Within HISS + transition-state theory with a kT/h prefactor, oxygen vacancy near the a-SiO2/a-InGaZnO4 interface (2.2 Å into the amorphous InGaZnO4 from interface 2, total charge +2, reaction: H in the O vacancy + H on a nearby anion → the vacancy + H2) (remark: one path at one site in one model; the reactants have a lower arrangement; not checked against measurements) is found to have a log10(kf/s⁻¹) with zero-point energy correction at 125 °C of -1.4 and a log10(kf/s⁻¹) with zero-point energy correction at 400 °C of 4.7. an O vacancy near the interface of SiO2 on Si0.75Ge0.25(001) strained to Si (5.7 Å into the amorphous SiO2 from interface 1, total charge 0, reaction: Si-Si + H2O → Si-OH + H-Si) was studied in r2SCAN + transition-state theory with a kT/h prefactor (remark: one path at one site in one model; not checked against measurements), where its log10(kf/s⁻¹) with zero-point energy correction at 125 °C equals -4.1, its log10(kf/s⁻¹) with zero-point energy correction at 400 °C equals 3.1, its zero-point-corrected log10 of the reverse reaction rate in s⁻¹ at 125 °C equals -27.0 and its zero-point-corrected log10 of the reverse reaction rate in s⁻¹ at 400 °C equals -10.5.